{"compound": "Ca6As3O2", "space_group": "Fmmm", "system": "P substituting for As (8-fold site), 1 in 9", "method": "PET-OMat-S (machine-learned potential)", "substitution energy [eV]": 0.00}
{"compound": "ScZr₉In₂", "space_group": "P4/mmm, no. 123", "system": "Cd_In defect, 1 in 8", "method": "DFT-HSE06", "remark": "doubtful: it includes the strain energy of another functional's geometry", "substitution energy [eV]": 0.80}
{"compound": "Zr₅NiSb₃", "space_group": "P6₃/mcm, no. 193", "system": "Ta_Zr defect (8-fold site), 1 in 20", "method": "optB86b-vdW", "density of states within about 0.4 eV of the Fermi level [states/eV per atom]": 0.665}
{"compound": "ordered Mg₀.₂Cd₀.₈O", "space_group": "I4/m, no. 87", "method": "DFT-PBEsol", "density of states within about 0.4 eV of the Fermi level [states/eV per atom]": 0.185}